Simulation summary

| crystal | symmetry | theory | remark | hole eff. mass (directional harmonic avg.) [m0] |
|---|---|---|---|---|
| orthorhombic InScLuN3 | Imm2 | GGA-PBEsol | doubtful | 0.587 |